Hf4NbC4 [I4/m], (110) surface, ending in HfC over C and, on the other side, ending in Nb over HfC by r2SCAN meta-GGA => mean surface energy 2.72 J/m², mean tensile surface stress averaged over directions 0.5 N/m